Simulation summary

YPdGa2 in Cmcm
functional: r²SCAN
RMS atomic displacement (Y, a axis, 298 K): 0.080 Å
root mean square displacement (RMSD) of Y along the crystallographic b axis at 298 K: 0.081 Å
rms thermal displacement of Y atoms parallel to c at 298 K: 0.086 Å
RMS atomic displacement (Pd, a axis, 298 K): 0.078 Å
root mean square displacement (RMSD) of Pd along the crystallographic b axis at 298 K: 0.081 Å
rms thermal displacement of Pd atoms parallel to c at 298 K: 0.091 Å

Ti4TaC5 in I4/m
functional: r²SCAN
rms thermal displacement of Ti atoms parallel to c at 298 K: 0.051 Å
rms displacement of Ti perpendicular to c at 298 K: 0.050 Å
rms thermal displacement of Ta atoms parallel to c at 298 K: 0.045 Å
rms displacement of Ta perpendicular to c at 298 K: 0.046 Å
rms thermal displacement of C atoms parallel to c at 298 K: 0.056 Å
rms displacement of C perpendicular to c at 298 K: 0.056 Å

B2 F3 Gd3 O6 in C2/c, monoclinic
functional: r²SCAN
RMS atomic displacement (Gd, a axis, 298 K): 0.074 Å
root mean square displacement (RMSD) of Gd along the crystallographic b axis at 298 K: 0.067 Å
rms thermal displacement of Gd atoms parallel to c at 298 K: 0.064 Å
RMS atomic displacement (B, a axis, 298 K): 0.077 Å
root mean square displacement (RMSD) of B along the crystallographic b axis at 298 K: 0.074 Å
rms thermal displacement of B atoms parallel to c at 298 K: 0.065 Å

As1 Ba1 Mg1 P1 Sr1 in Cmc21, orthorhombic
functional: r2SCAN+rVV10
RMS atomic displacement (Ba, a axis, 298 K): 0.101 Å
root mean square displacement (RMSD) of Ba along the crystallographic b axis at 298 K: 0.102 Å
rms thermal displacement of Ba atoms parallel to c at 298 K: 0.124 Å
RMS atomic displacement (Sr, a axis, 298 K): 0.094 Å
root mean square displacement (RMSD) of Sr along the crystallographic b axis at 298 K: 0.112 Å
rms thermal displacement of Sr atoms parallel to c at 298 K: 0.092 Å